Relaxed structures from a DFT study of a Si dangling bond (backed by two Si and one O) near the interface of Al2O3 on Si(001)

They can include metastable forms and reference structures, such as a clean host or a free molecule. Learned potentials proposed many of the starting structures, and made any amorphous part.

A reaction's end (Al54ClH5O93Si104), relaxed in r2SCAN:
257
Lattice="10.8885 0 0 0 10.8885 0 0.0498 0.3116 31.9149" pbc="T T T"
O 4.054 7.096 0.083
Si 8.372 2.573 0.549
Si 0.25 5.298 0.505
Si 5.121 5.923 0.522
Si 6.011 10.433 0.49
Si 7.747 8.771 0.624
Si 10.699 0.425 0.687
Si 2.577 3.205 0.665
Si 3.058 8.257 0.686
Si 6.871 1.339 1.839
Si 1.395 6.969 1.781
Si 6.821 6.978 1.821
Si 1.447 1.559 1.927
Si 9.583 4.164 1.856
Si 9.498 9.693 1.884
Si 4.113 4.349 1.968
Si 4.318 9.681 1.983
Si 5.525 2.85 3.139
Si 8.226 5.597 3.141
Si 2.856 0.168 3.211
Si 0.052 8.317 3.158
Si 8.216 0.143 3.341
Si 0.027 2.86 3.302
Si 2.719 5.672 3.292
Si 5.557 8.275 3.353
Si 6.874 4.229 4.524
Si 9.576 6.964 4.544
Si 1.434 9.686 4.529
Si 4.169 1.548 4.58
Si 1.398 4.258 4.622
Si 9.583 1.51 4.665
Si 4.121 6.969 4.654
Si 6.891 9.65 4.692
Si 0.09 0.138 5.944
Si 2.787 2.889 5.944
Si 5.511 5.575 5.929
Si 5.505 0.172 5.971
Si 8.214 2.905 5.959
Si 0.04 5.624 5.953
Si 8.265 8.295 5.992
Si 2.768 8.353 5.96
Si 1.432 1.515 7.31
Si 6.869 1.535 7.331
Si 4.152 4.239 7.3
Si 9.58 4.26 7.321
Si 6.868 6.939 7.314
Si 1.419 6.98 7.317
Si 4.132 9.7 7.325
Si 9.627 9.682 7.319
Si 2.778 0.162 8.686
Si 8.257 0.163 8.665
Si 0.058 2.88 8.665
Si 5.5 2.902 8.674
Si 2.801 5.606 8.655
Si 8.231 5.609 8.69
Si 0.079 8.341 8.687
Si 5.509 8.325 8.664
Si 4.144 1.532 10.014
Si 1.43 4.247 10.011
Si 6.87 4.251 10.04
Si 4.165 6.951 10.036
Si 9.592 7 10.027
Si 6.889 9.691 10.02
Si 9.59 1.527 10.059
Si 1.421 9.694 10.065
Si 5.546 0.208 11.346
Si 0.069 5.631 11.345
Si 0.054 0.163 11.438
Si 2.778 2.87 11.371
Si 8.198 2.884 11.41
Si 5.563 5.629 11.421
Si 2.796 8.308 11.38
Si 8.236 8.338 11.413
Si 4.21 9.699 12.637
Si 4.204 4.191 12.687
Si 9.556 4.317 12.684
Si 1.42 6.952 12.741
Si 1.429 1.532 12.777
Si 6.844 1.535 12.817
Si 6.932 6.983 12.835
Si 9.547 9.709 12.814
Si 10.866 2.963 14.016
Si 2.86 5.546 13.981
Si 2.883 11 14.02
Si 0.033 8.302 14.111
Si 5.568 8.456 14.074
Si 8.172 0.189 14.222
Si 5.479 2.896 14.2
Si 8.287 5.583 14.222
Si 4.191 7.002 15.231
Si 1.47 4.209 15.316
Si 1.464 9.687 15.335
Si 4.091 1.47 15.542
Si 9.519 1.679 15.475
Si 6.849 4.247 15.611
Si 9.645 6.989 15.621
Si 6.801 9.752 15.674
Si 0.469 0.613 16.372
Si 2.145 2.304 16.531
Si 2.704 8.154 16.585
Si 0.544 5.837 16.689
Si 5.772 6.051 16.668
Si 8.014 2.721 17.049
Si 8.08 8.224 16.954
Si 5.619 0.49 17.079
O 1.615 7.023 17.144
O 6.949 7.06 17.252
O 7.059 1.346 17.511
Cl 4.745 3.275 17.678
H 0.14 0.346 17.809
O 3.61 8.726 17.788
H 4.977 5.842 17.88
O 0.409 5.086 18.145
O 1.99 2.407 18.192
O 8.613 8.857 18.334
O 8.445 3.289 18.489
O 5.24 0.38 18.736
H 5.178 4.309 19.029
Al 1.549 0.901 19.247
Al 0.909 3.664 19.222
O 1.488 10.071 19.297
Al 7.04 0.889 19.399
Al 3.704 8.294 19.446
O 8.791 0.601 19.644
O 2.343 4.687 19.694
Al 1.099 6.105 19.681
O 5.411 7.633 19.706
O 0.312 2.074 19.785
O 5.215 4.851 19.902
O 7.903 5.522 19.865
Al 8.669 9.594 19.928
O 10.678 7.288 20.039
O 2.236 7.494 20.004
Al 6.314 6.21 20.128
Al 7.83 3.698 20.158
O 6.619 2.355 20.276
O 6.95 10.153 20.321
Al 4.381 0.307 20.375
Al 0.852 8.819 20.358
O 2.833 1.135 20.491
O 10.888 4.822 20.477
Al 9.842 1.51 20.708
Al 3.706 4.465 20.715
Al 9.222 6.477 20.695
O 4.225 9.492 20.651
O 10.168 9.653 20.843
Al 5.928 8.847 20.938
O 8.132 8.002 21.041
O 9.141 3.068 21.254
O 4.103 3.045 21.661
O 5.278 0.745 21.855
O 6.14 6.495 21.862
Al 2.647 2.024 22.022
O 10.595 0.892 22.147
Al 5.863 2.506 22.059
O 6.956 4.015 22.073
O 3.397 5.555 22.103
O 1.377 9.226 22.141
O 1.473 3.365 22.162
Al 10.535 4.344 22.155
O 9.09 5.611 22.274
Al 10.618 9.99 22.558
O 6.176 9.128 22.696
Al 4.7 6.461 22.836
Al 8.217 8.369 22.825
O 7.401 1.641 22.909
Al 6.684 10.919 22.871
Al 8.355 3.096 23.019
Al 2.155 4.718 23.056
Al 7.254 5.526 23.111
O 0.702 5.645 23.075
O 9.999 8.283 23.201
O 8.334 10.145 23.239
O 3.991 7.952 23.294
O 2.067 1.088 23.386
Al 2.438 8.76 23.418
O 10.111 3.121 23.543
Al 0.279 1.651 23.723
O 5.312 2.712 23.967
Al 10.898 6.995 23.995
O 7.647 7.129 23.952
O 5.484 5.538 24.073
O 7.96 4.31 24.345
Al 4.989 9.199 24.258
O 10.682 10.783 24.321
O 2.957 4.032 24.43
O 5.78 10.826 24.483
O 1.477 7.855 24.61
O 3.243 9.871 24.584
Al 4.726 4.156 24.729
Al 9.051 10.426 24.852
Al 2.213 0.45 25.116
Al 5.11 1.41 25.093
O 10.245 6.15 25.392
O 1.012 1.97 25.468
Al 8.868 5.047 25.618
Al 7.367 7.647 25.632
O 5.691 8.295 25.645
O 3.482 1.582 25.731
O 8.52 9.003 25.734
Al 2.293 3.141 25.917
O 8.526 0.582 26.186
Al 1.963 8.378 26.267
O 7.702 6.083 26.449
O 1.49 10.171 26.43
O 4.449 4.299 26.503
O 1.839 4.916 26.52
O 5.881 2.002 26.579
O 9.868 4.207 26.834
O 3.453 7.415 26.773
Al 0.273 5.706 26.944
Al 3.374 5.675 27.094
Al 7.351 1.347 27.201
O 0.777 7.481 27.228
Al 5.178 8.092 27.427
Al 8.208 9.716 27.394
Al 4.705 2.828 27.689
O 7.216 8.265 27.721
Al 0.412 10.85 27.706
O 2.699 2.887 27.784
O 9.94 9.701 27.945
Al 9.672 2.954 28.01
O 7.96 2.627 28.19
O 5.622 6.502 28.246
Al 7.595 6.562 28.178
O 7.041 10.863 28.234
O 10.598 1.487 28.346
O 4.661 9.407 28.381
O 9.419 6.859 28.536
Al 10.615 8.112 28.515
O 0.518 5.191 28.702
O 4.406 1.323 28.774
O 3.298 5.258 28.879
O 1.778 10.909 28.921
Al 2.679 1.511 28.972
O 5.583 3.745 28.963
Al 1.897 4.168 28.987
Al 5.436 10.729 29.129
O 7.944 5.196 29.292
Al 4.992 5.373 29.426
Al 7.265 3.611 29.538
Al 9.796 5.381 29.626
O 9.903 3.491 29.694
O 1.627 2.639 29.945
O 0.541 8.55 29.917
Al 10.822 2.032 30.195
Al 1.387 9.917 30.373
O 5.702 10.919 30.838
O 0.376 0.392 31.034
O 5.545 5.546 31.029
O 7.534 3.143 31.157
O 10.284 6.011 31.16
H 8.219 8.716 31.151
H 3.462 2.912 31.502
O 2.647 9.612 31.46
O 9.783 1.966 31.881
O 1.525 4.576 31.895

A reaction's end (Al54ClH5O93Si104), relaxed in r2SCAN:
257
Lattice="10.8885 0 0 0 10.8885 0 0.0498 0.3116 31.9149" pbc="T T T"
O 1.459 4.257 0.018
O 4.039 7.102 0.098
Si 8.373 2.58 0.545
Si 0.242 5.303 0.515
Si 5.108 5.929 0.527
Si 6.007 10.438 0.489
Si 7.739 8.774 0.629
Si 10.697 0.436 0.68
Si 2.568 3.201 0.68
Si 3.047 8.264 0.704
Si 6.865 1.347 1.836
Si 1.383 6.974 1.792
Si 6.808 6.984 1.828
Si 1.435 1.561 1.941
Si 9.568 4.174 1.861
Si 9.491 9.703 1.881
Si 4.103 4.353 1.975
Si 4.313 9.692 1.99
Si 5.515 2.854 3.142
Si 8.21 5.603 3.147
Si 2.845 0.172 3.22
Si 0.037 8.325 3.163
Si 8.205 0.149 3.341
Si 0.011 2.868 3.307
Si 2.706 5.676 3.298
Si 5.545 8.284 3.359
Si 6.857 4.235 4.529
Si 1.418 9.693 4.535
Si 4.155 1.556 4.588
Si 1.38 4.266 4.628
Si 9.558 6.972 4.55
Si 9.566 1.519 4.667
Si 4.105 6.98 4.655
Si 6.878 9.658 4.697
Si 0.072 0.146 5.946
Si 5.492 5.585 5.927
Si 5.489 0.178 5.977
Si 2.769 2.898 5.951
Si 8.195 2.911 5.963
Si 0.021 5.631 5.96
Si 8.246 8.302 6
Si 2.75 8.36 5.964
Si 1.409 1.523 7.314
Si 6.849 1.544 7.336
Si 4.13 4.258 7.301
Si 9.557 4.266 7.327
Si 6.842 6.943 7.319
Si 1.398 6.991 7.321
Si 4.11 9.707 7.33
Si 9.607 9.692 7.321
Si 2.753 0.169 8.69
Si 8.237 0.171 8.67
Si 0.032 2.884 8.672
Si 5.477 2.919 8.668
Si 2.777 5.62 8.661
Si 8.204 5.612 8.695
Si 5.482 8.328 8.671
Si 0.057 8.353 8.689
Si 4.116 1.556 10.001
Si 1.401 4.26 10.009
Si 6.845 4.252 10.05
Si 9.565 7.01 10.022
Si 6.867 9.694 10.015
Si 9.568 1.529 10.075
Si 4.131 6.966 10.054
Si 1.391 9.706 10.074
Si 5.523 0.23 11.315
Si 0.036 5.642 11.342
Si 2.741 2.881 11.366
Si 8.169 2.879 11.426
Si 5.532 5.632 11.425
Si 2.754 8.326 11.403
Si 8.218 8.348 11.414
Si 0.028 0.165 11.464
Si 4.17 9.764 12.612
Si 4.159 4.199 12.682
Si 9.531 4.322 12.683
Si 6.82 1.503 12.824
Si 1.393 1.561 12.793
Si 1.361 6.963 12.758
Si 6.905 6.997 12.822
Si 9.521 9.703 12.844
Si 2.851 0.151 14.039
Si 10.828 2.982 14.046
Si 2.81 5.557 13.97
Si 5.545 8.518 14.004
Si 5.433 2.868 14.165
Si 8.268 5.594 14.21
Si 10.864 8.293 14.171
Si 8.146 0.169 14.266
Si 4.146 7.093 15.117
Si 1.441 4.225 15.342
Si 1.441 9.71 15.338
Si 9.483 1.686 15.514
Si 6.843 4.183 15.517
Si 4.088 1.482 15.581
Si 9.579 6.943 15.697
Si 6.762 9.691 15.697
Si 0.445 0.621 16.392
Si 5.673 5.967 16.428
Si 2.125 2.308 16.551
Si 2.69 8.185 16.584
Si 0.54 5.84 16.751
Si 7.924 8.081 17.028
Si 5.59 0.406 17.106
Si 7.937 2.719 17.07
O 1.54 7.105 17.081
O 6.765 6.885 17.264
O 6.948 1.375 17.526
Cl 4.09 5.229 17.571
H 0.141 0.323 17.822
O 3.619 8.714 17.784
O 2.109 2.377 18.217
O 0.538 5.079 18.206
H 4.298 2.629 18.434
O 8.45 8.721 18.408
O 8.267 3.336 18.501
H 4.954 2.833 18.711
O 5.233 0.263 18.752
Al 1.588 0.842 19.274
Al 1.008 3.613 19.279
O 1.497 10.017 19.266
Al 7.016 0.831 19.439
Al 3.762 8.222 19.436
O 8.775 0.564 19.599
O 5.465 7.591 19.616
O 0.318 2.026 19.712
O 2.439 4.586 19.789
Al 1.161 6.024 19.799
O 5.487 4.672 19.937
O 7.953 5.583 19.89
O 2.27 7.442 19.982
Al 8.645 9.579 19.958
Al 6.306 6.149 20.081
O 10.716 7.207 20.123
Al 7.611 3.75 20.188
O 6.58 2.246 20.346
Al 0.876 8.771 20.352
O 6.926 10.129 20.396
Al 4.421 11.055 20.437
O 2.885 1.041 20.492
O 0.131 4.688 20.533
Al 9.808 1.55 20.649
Al 3.938 4.396 20.634
Al 9.176 6.56 20.741
O 4.275 9.355 20.711
O 10.185 9.616 20.806
Al 6.016 8.679 21.009
O 8.122 8.054 21.104
O 9.055 3.077 21.197
O 4.131 2.995 21.676
O 6.135 6.614 21.823
O 5.226 0.684 21.94
Al 2.76 1.91 22.041
O 3.455 5.482 22.046
O 10.609 0.898 22.064
Al 5.85 2.454 22.103
O 6.935 4.018 22.093
O 1.397 9.197 22.113
Al 10.468 4.366 22.167
O 1.483 3.143 22.336
O 9.101 5.639 22.286
Al 10.647 10.002 22.524
Al 4.69 6.451 22.796
O 6.223 9.099 22.77
O 7.373 1.626 22.933
Al 8.23 8.401 22.899
Al 6.682 10.888 22.911
Al 8.329 3.08 23.001
Al 2.199 4.629 22.981
O 0.745 5.59 23.037
Al 7.251 5.539 23.131
O 10.02 8.275 23.185
O 2.154 0.915 23.343
O 3.996 7.939 23.29
O 8.368 10.175 23.257
Al 2.443 8.747 23.413
O 10.072 3.124 23.487
Al 0.398 1.748 23.558
Al 10.922 6.959 23.948
O 5.314 2.701 23.99
O 5.513 5.544 24.025
O 7.68 7.118 23.983
O 7.957 4.306 24.345
Al 4.994 9.162 24.293
O 10.751 10.799 24.261
O 3.001 4.078 24.427
O 5.761 10.801 24.521
O 1.48 7.82 24.581
Al 4.763 4.173 24.721
O 3.218 9.767 24.699
Al 9.133 10.46 24.848
Al 2.17 0.427 25.097
Al 5.093 1.393 25.107
O 1.043 2.023 25.334
O 10.27 6.128 25.357
Al 8.882 5.043 25.608
O 3.462 1.555 25.717
Al 7.408 7.658 25.663
O 5.718 8.266 25.661
O 8.561 9.027 25.718
Al 2.32 3.139 25.868
O 8.571 0.595 26.194
Al 1.998 8.411 26.212
O 1.452 10.194 26.437
O 4.494 4.32 26.496
O 1.86 4.902 26.538
O 7.734 6.08 26.462
O 5.885 1.998 26.58
O 9.887 4.21 26.825
O 3.473 7.421 26.768
Al 0.294 5.721 26.918
Al 3.396 5.684 27.07
Al 7.369 1.356 27.185
O 0.8 7.498 27.191
Al 5.19 8.094 27.428
Al 8.237 9.734 27.38
Al 4.73 2.846 27.686
O 2.73 2.881 27.749
O 7.256 8.273 27.698
Al 0.417 10.849 27.734
Al 9.683 2.963 28.001
O 9.95 9.707 27.968
O 7.972 2.637 28.181
Al 7.622 6.574 28.184
O 7.062 10.873 28.224
O 10.622 1.503 28.34
O 5.658 6.524 28.267
O 4.686 9.413 28.384
O 9.442 6.873 28.54
Al 10.651 8.114 28.495
O 0.529 5.211 28.688
O 4.43 1.338 28.778
Al 1.914 4.177 28.903
O 3.321 5.263 28.855
O 1.799 10.924 28.929
Al 2.702 1.524 28.955
O 5.604 3.76 28.964
Al 5.458 10.742 29.12
O 7.965 5.209 29.302
Al 5.007 5.384 29.422
Al 7.288 3.622 29.531
Al 9.819 5.395 29.619
O 9.915 3.501 29.688
O 1.65 2.67 29.913
O 0.579 8.556 29.898
Al 10.851 2.057 30.183
Al 1.403 9.929 30.374
O 5.711 10.921 30.836
O 0.388 0.411 31.031
O 5.532 5.552 31.037
O 7.537 3.148 31.153
O 10.292 6.016 31.162
H 8.21 8.713 31.159
H 3.446 2.897 31.52
O 2.638 9.63 31.49
O 9.789 1.982 31.883

A reaction's end (Al54ClH5O93Si104), relaxed in HSE06:
257
Lattice="10.8885 0 0 0 10.8885 0 0.0498 0.3116 31.9149" pbc="T T T"
O 1.453 4.251 0.044
O 4.038 7.094 0.113
Si 0.235 5.294 0.531
Si 5.111 5.926 0.532
Si 6.005 10.43 0.509
Si 8.372 2.577 0.558
Si 10.695 0.444 0.697
Si 2.56 3.199 0.707
Si 3.04 8.251 0.711
Si 7.739 8.776 0.659
Si 6.869 1.341 1.847
Si 1.383 6.964 1.807
Si 6.806 6.982 1.843
Si 9.567 4.168 1.879
Si 9.495 9.706 1.901
Si 1.432 1.561 1.966
Si 4.112 4.35 1.983
Si 4.306 9.681 1.997
Si 2.85 0.168 3.232
Si 5.525 2.852 3.151
Si 8.212 5.603 3.16
Si 0.046 8.325 3.174
Si 0.013 2.869 3.327
Si 2.717 5.673 3.308
Si 8.213 0.152 3.355
Si 5.547 8.281 3.37
Si 6.867 4.231 4.541
Si 1.43 9.688 4.547
Si 4.167 1.552 4.593
Si 1.394 4.262 4.638
Si 9.569 6.97 4.556
Si 9.574 1.517 4.685
Si 4.115 6.973 4.67
Si 6.888 9.656 4.702
Si 5.507 5.58 5.94
Si 0.088 0.144 5.956
Si 5.504 0.178 5.981
Si 2.786 2.893 5.955
Si 8.208 2.912 5.976
Si 0.037 5.633 5.964
Si 8.262 8.302 6.002
Si 2.764 8.357 5.975
Si 1.431 1.519 7.318
Si 6.866 1.54 7.343
Si 4.15 4.244 7.309
Si 9.579 4.267 7.33
Si 6.866 6.944 7.321
Si 1.416 6.985 7.329
Si 4.131 9.706 7.333
Si 9.625 9.687 7.328
Si 2.779 0.168 8.693
Si 8.258 0.17 8.672
Si 0.059 2.887 8.67
Si 5.499 2.909 8.682
Si 2.801 5.612 8.662
Si 8.232 5.617 8.696
Si 0.079 8.349 8.694
Si 5.51 8.332 8.669
Si 4.144 1.538 10.019
Si 1.433 4.252 10.014
Si 6.872 4.258 10.044
Si 4.167 6.958 10.038
Si 9.593 7.006 10.031
Si 6.893 9.696 10.023
Si 9.594 1.534 10.063
Si 1.423 9.701 10.07
Si 5.552 0.215 11.344
Si 0.074 5.638 11.344
Si 0.059 0.172 11.44
Si 2.779 2.877 11.374
Si 8.203 2.893 11.41
Si 5.566 5.639 11.422
Si 2.801 8.316 11.381
Si 8.24 8.345 11.415
Si 4.217 9.707 12.633
Si 4.207 4.2 12.682
Si 9.562 4.324 12.681
Si 1.426 6.958 12.74
Si 1.434 1.539 12.781
Si 6.849 1.543 12.812
Si 6.938 6.99 12.835
Si 9.553 9.717 12.812
Si 10.872 2.971 14.015
Si 2.867 5.554 13.978
Si 2.897 11.011 14.016
Si 0.04 8.31 14.103
Si 5.575 8.466 14.07
Si 8.18 0.197 14.214
Si 5.486 2.907 14.189
Si 8.296 5.59 14.216
Si 4.202 7.008 15.226
Si 1.475 4.217 15.311
Si 1.478 9.693 15.319
Si 4.102 1.488 15.533
Si 9.527 1.685 15.468
Si 6.858 4.252 15.599
Si 9.653 6.997 15.611
Si 6.81 9.764 15.667
Si 0.488 0.625 16.35
Si 2.158 2.315 16.523
Si 2.711 8.158 16.573
Si 0.551 5.844 16.686
Si 5.79 6.056 16.656
Si 8.091 8.233 16.942
Si 8.02 2.729 17.038
Si 5.632 0.509 17.065
O 1.617 7.033 17.117
O 6.964 7.069 17.227
O 7.071 1.355 17.5
Cl 4.759 3.301 17.612
H 0.163 0.343 17.786
O 3.603 8.723 17.786
H 5.011 5.847 17.878
O 0.429 5.098 18.145
O 1.996 2.408 18.183
O 8.622 8.86 18.324
O 8.445 3.297 18.476
O 5.251 0.4 18.719
H 5.166 4.33 19.016
Al 1.555 0.903 19.242
Al 0.925 3.664 19.22
O 1.473 10.078 19.309
Al 7.047 0.896 19.388
Al 3.692 8.297 19.442
O 8.794 0.601 19.642
O 2.351 4.688 19.7
Al 1.094 6.099 19.688
O 5.395 7.621 19.722
O 0.32 2.074 19.777
O 5.203 4.843 19.891
O 7.894 5.523 19.867
Al 8.667 9.598 19.916
O 2.224 7.497 19.998
Al 7.838 3.698 20.145
Al 6.303 6.201 20.137
O 10.672 7.275 20.054
O 6.627 2.359 20.268
O 6.95 10.152 20.295
Al 4.397 0.317 20.355
Al 0.843 8.815 20.36
O 2.848 1.14 20.477
O 10.905 4.802 20.473
O 4.231 9.504 20.627
Al 9.849 1.512 20.698
Al 3.704 4.459 20.726
Al 9.202 6.491 20.699
O 10.156 9.64 20.845
Al 5.927 8.856 20.923
O 8.117 8.003 21.04
O 9.141 3.066 21.242
O 4.11 3.04 21.664
O 5.289 0.746 21.838
O 6.138 6.477 21.868
Al 2.658 2.014 22.015
O 10.595 0.883 22.134
Al 5.873 2.503 22.052
O 6.961 4.01 22.073
Al 10.533 4.346 22.147
O 3.4 5.548 22.113
O 1.365 9.212 22.145
O 1.488 3.353 22.17
O 9.092 5.61 22.266
Al 10.612 9.985 22.555
O 6.172 9.129 22.683
Al 4.702 6.459 22.843
Al 8.208 8.37 22.823
O 7.4 1.641 22.906
Al 6.68 10.92 22.867
Al 8.357 3.097 23.006
Al 2.155 4.71 23.059
Al 7.255 5.521 23.111
O 0.702 5.638 23.072
O 9.99 8.28 23.206
O 8.324 10.143 23.238
O 3.988 7.952 23.289
O 2.069 1.071 23.369
Al 2.431 8.753 23.419
O 10.113 3.115 23.522
Al 0.288 1.649 23.701
O 7.641 7.128 23.948
O 5.315 2.711 23.97
Al 10.897 6.99 23.99
O 5.484 5.534 24.077
O 7.975 4.311 24.338
Al 4.982 9.197 24.253
O 10.674 10.789 24.311
O 2.958 4.048 24.444
O 5.765 10.824 24.468
O 1.475 7.846 24.609
O 3.232 9.858 24.586
Al 4.729 4.153 24.729
Al 9.049 10.418 24.847
Al 2.207 0.446 25.106
Al 5.112 1.409 25.09
O 1.024 1.969 25.445
O 10.262 6.137 25.39
Al 8.877 5.047 25.614
Al 7.366 7.647 25.63
O 5.69 8.298 25.64
O 3.481 1.573 25.71
O 8.525 8.993 25.724
Al 2.311 3.122 25.909
O 8.504 0.553 26.192
Al 1.964 8.376 26.263
O 7.715 6.084 26.442
O 1.491 10.171 26.436
O 4.462 4.293 26.502
O 5.878 1.986 26.584
O 1.849 4.89 26.565
O 9.869 4.203 26.832
O 3.455 7.41 26.771
Al 0.276 5.703 26.948
Al 3.394 5.672 27.093
Al 7.347 1.336 27.213
O 0.779 7.478 27.226
Al 5.188 8.093 27.427
Al 8.21 9.72 27.377
Al 4.718 2.826 27.698
O 7.22 8.261 27.7
Al 0.42 10.845 27.72
O 2.728 2.865 27.767
O 9.941 9.703 27.929
Al 9.673 2.955 28.013
O 7.964 2.62 28.19
O 5.631 6.501 28.242
Al 7.605 6.561 28.169
O 7.048 10.854 28.247
O 10.607 1.49 28.345
O 4.679 9.401 28.39
O 9.421 6.863 28.543
Al 10.614 8.117 28.505
O 0.514 5.193 28.702
O 4.418 1.321 28.791
Al 1.904 4.167 28.914
O 3.313 5.249 28.869
O 1.784 10.919 28.934
Al 2.692 1.515 28.977
O 5.598 3.746 28.968
Al 5.446 10.722 29.146
O 7.953 5.197 29.285
Al 5.004 5.373 29.426
Al 7.283 3.612 29.542
Al 9.803 5.385 29.632
O 9.901 3.49 29.693
O 1.637 2.664 29.917
O 0.527 8.584 29.9
Al 10.84 2.048 30.194
Al 1.383 9.93 30.386
O 5.705 10.906 30.855
O 0.391 0.419 31.049
O 5.532 5.564 31.033
O 7.542 3.157 31.165
O 10.29 5.998 31.17
H 8.215 8.717 31.192
H 3.419 2.888 31.537
O 2.618 9.598 31.487
O 9.789 1.982 31.891
